Computed values

With DFT (PBEsol), we obtain for ruthenium atoms randomly occupying copper lattice sites in Cu in Fm3̄m (12.0 defects per 100 lattice sites) a shortest Ru–Ru distance of 2.39 Å, a d_min(Ru–Cu) of 2.50 Å and a shortest Cu–Cu distance of 2.46 Å.